- a free-standing (100) film of 6 cation layers cut from polar orthorhombic (Pca21) HfO2, polar axis c, with 1 H2O taken up on each face per 25 Å² cell: r²SCAN+rVV10 (remark: not checked against measurements) polar displacement ratio u_mid/u_bulk (mid-film component along u_bulk) 94 %, mid-film cation–anion polar displacement (in-plane magnitude) 0.271 angstrom, abs. OOP polar displacement, cations vs. anions, film center 0.000 angstrom
- unsupported 8-cation-layer (101) slab cleaved from ferroelectric o-ZrO2 (Pca21), polar axis: c, adsorbed HCl: 3 per face, cell area: 37 Å²: r²SCAN+rVV10 (remark: not checked against measurements; it may have no barrier to the lower form; only metastable) polar displacement ratio u_mid/u_bulk (mid-film component along u_bulk) 37 %, mid-film cation–anion polar displacement (in-plane magnitude) 0.107 angstrom, polar displacement Δz (cation minus anion) in the central layers of the slab, toward the positive surface 0.047 angstrom